First-principles data

Task: estimate the r2SCAN+rVV10 result for Br6 K1 Rb3 Tl2 (C2/m).
Answer: minimum K–Br interatomic distance 3.29 Å, minimum Tl–Br interatomic distance 3.33 Å and minimum Rb–Br interatomic distance 3.39 Å

Task: estimate the r2SCAN+U result for Ca1 Eu1 O6 V2 (Pmn21).
Answer: minimum V–O interatomic distance 1.88 Å, minimum Ca–O interatomic distance 2.34 Å and minimum Eu–O interatomic distance 2.36 Å

Task: estimate the r2SCAN+rVV10 result for Be1 Cd1 Te2 (P-4m2).
Answer: minimum Be–Te interatomic distance 2.49 Å and minimum Cd–Te interatomic distance 2.79 Å

Q: What does r2SCAN meta-GGA give for Al2 B2 Ca1 O7 (R32)?
A: The minimum B–O interatomic distance is 1.37 Å, the minimum Al–O interatomic distance is 1.68 Å and the minimum Ca–O interatomic distance is 2.39 Å.